Computed values

- titanium tantalum carbide (Ti2TaC2) [C2/c, No. 15]: r2SCAN meta-GGA nearest neighbours (Ta–C) 2.11 Å, nearest neighbours (Ti–C) 2.11 Å
- Tl2Fe3S4 [Ibam]: r2SCAN meta-GGA largest spin moment within a sphere 3.24 μB, best other order less best altermagnet -2.5 meV per magnetic atom
- Li2PtGa intermetallic [F-43m, No. 216]: r2SCAN meta-GGA states at the Fermi level 0.33 per eV per atom
- LaRu2 [P63/mmc]: r2SCAN meta-GGA interband ε2 (3 eV) 21, interband ε2 (5 eV) 9.8
- ScIrPdSn intermetallic [F-43m, No. 216]: r2SCAN meta-GGA states at the Fermi level per eV per atom of its element (Sc 3d) 0.47, states at the Fermi level per eV per atom of its element (Ir 5d) 0.74, states at the Fermi level per eV per atom of its element (Pd 4d) 0.37, states at the Fermi level per eV per atom of its element (Sn 5s) 0.060, states at the Fermi level per eV per atom of its element (Sn 5p) 0.49
- Pd2SnTe3 [P-3m1]: HSE06 hybrid DFT computed band gap 0.00 eV
- HfPt6Ag intermetallic [P4/mmm, No. 123]: r2SCAN meta-GGA elastic constant (C11) 308 GPa, elastic constant (C12) 192 GPa, elastic constant (C13) 190 GPa, elastic constant (C33) 309 GPa, elastic constant (C44) 94.8 GPa, elastic constant (C66) 99.9 GPa
- rubidium potassium uranium sulfide (Rb2KUS4) [P2/m, No. 10]: r²SCAN+rVV10 shifted to the HSE06 gap computed onset above band gap 0.51 eV, onset of direct absorption at 10 per μm 3.34 eV, direct absorption at 589 nm 0.00 per μm, efficiency of an ideal solar cell 0.5 μm thick by direct absorption 6.3 %
- YZr3C2S2 [P3m1]: r2SCAN meta-GGA formation energy -1.51 eV per atom
- titanium palladium indium antimonide (Ti2Pd2InSb) [I-42d, No. 122]: r2SCAN meta-GGA gap slope with pressure 5.3 meV/GPa, computed gap slope with log volume -0.68 eV, computed least direct gap slope with log volume -0.68 eV, hydrostatic bulk modulus 128 GPa
- Sr5Pt2In [I4/mcm]: r2SCAN meta-GGA mean Bader basin volume (Sr) 23.5 Å³, mean Bader basin volume (Pt) 39.6 Å³, mean Bader basin volume (In) 67.6 Å³
- zirconium tin carbide (Zr3SnC) [Cmcm, No. 63]: r2SCAN meta-GGA states at the Fermi level per eV per atom of its element (Zr 4d) 0.69, states at the Fermi level per eV per atom of its element (Sn 5s) 0.011, states at the Fermi level per eV per atom of its element (Sn 5p) 0.14, states at the Fermi level per eV per atom of its element (C 2p) 0.061
- K3NpSi2O8 [C2/m]: r2SCAN meta-GGA formation energy -2.79 eV per atom
- iron vanadium fluoride (FeVF6) [R-3, No. 148]: HSE06 hybrid DFT sizes of the largest moments within atomic spheres (Fe) 4.14 μB, sizes of the largest moments within atomic spheres (V) 1.51 μB
- Ti2VCo [P4/mmm]: r2SCAN meta-GGA plasma frequency 2.25 eV, rms Fermi velocity 1.93 ×10⁵ m/s, resistivity times mean free path 23.4 ×10⁻¹⁶ Ω m², lowest plasma frequency 1.92 eV, highest plasma frequency 2.40 eV, resistivity times mean free path along best axis 19.9 ×10⁻¹⁶ Ω m²
- SrAu11Sn [C2/m]: r2SCAN meta-GGA interband ε2 (3 eV) 8.5, interband ε2 (5 eV) 4.9